Pd on Pd(100) at +2% strain, at 540 K and 0.3 ML/s by PBE => terrace migration barrier 0.750 eV
Ag on Ag(100) at +2% strain, at 270 K and 0.5 ML/s by PBE => terrace migration barrier 0.469 eV, step-edge descent barrier 0.453 eV